Q: What does r²SCAN give for WFe2B4 [Immm, #71]?
A: The ρλ along the worst axis is 21.9 ×10⁻¹⁶ Ω m².

Q: What does r²SCAN give for Sr2Mg3Pd2 [C2/m, #12]?
A: The ρλ along the worst axis is 19.7 ×10⁻¹⁶ Ω m².

Task: estimate the r²SCAN result for VIr2Al8 [Immm, #71].
Answer: ρλ along the worst axis 103 ×10⁻¹⁶ Ω m²

Q: What does r²SCAN give for Cu14AuGa [Amm2, #38]?
A: The ρλ along the worst axis is 10.1 ×10⁻¹⁶ Ω m².